{"formula": "orthorhombic TaHf₂NbSi₄", "sg": "Pmmm, orthorhombic", "xc": "LDA (VWN)", "theoretical band gap Eg [eV]": 0.00}
{"formula": "ZrSSe", "case": "two-dimensional (2D) nanosheet", "xc": "DFT (LDA)", "ionisation energy [eV]": 6.16}